At the SevenNet-l3i5 (machine-learned potential) level, LaNi4Pt in Cmmm shows a ΔE_mix vs. P6/mmm LaNi5 and P6/mmm LaPt5 of -59.70 meV/atom.